At the LDA level, an In_Sn center in rhombohedral PtAu2Sn3 (#167) (1 out of 12) shows a density of states within about 0.4 eV of the Fermi level of 0.397 states/eV per atom.

According to r2SCAN+rVV10, a 2D sheet of trigonal Ge2Bi2S5 (#164) (1 ML) has an electron affinity of 5.03 eV.

According to HSE06+D3, In2Al3GaTe5Se (Cm) has a calculated band gap of 2.06 eV.

According to DD-r2SCANH, monoclinic Cd2HgZn3Se6 (#8) has a calculated widest gap near the Fermi level of 1.808 eV and a calculated gap between filled and empty levels of 1.808 eV.